Calculated properties

compound	space group	system	method	result
lithium tetraiodoaluminate	I-4	-	DFT-r2SCAN	direction-averaged hole mass m_h (harmonic mean) 1.413 mₑ
Sn2PbSiO8	C2/m	-	DFT-r2SCAN	lowest zone-center optical phonon frequency (negative if imaginary) 94.73 cm^-1
Sc2GaN3	Immm	+2.4% biaxial (001) strain at constant perpendicular cell length	DFT-HSE06	computed E_g^dir 2.963 eV
Ti5VC3N3	P3m1	-	DFT-r2SCAN	N(E) within ~0.4 eV of E_F 0.355 states/eV per atom
TeCl3	Cm	-	DSH	computed E_g^dir 4.874 eV
ordered Sc0.25Ga0.5Al0.25N	Cmmm	-	DFT-HSE06	ΔH_f -0.89 eV per atom
lithium arsenide	Fm-3m	-	PBEsol+D3	computed VBM–CBM gap 1.21 eV
Sc2TiSnN	P4/mmm	-	PBEsol+DMFT	largest screened d-shell local moment in the paramagnetic phase 0.517 μB; maximum equal-time d-shell moment 1.642 μB; quasiparticle mass enhancement 1.406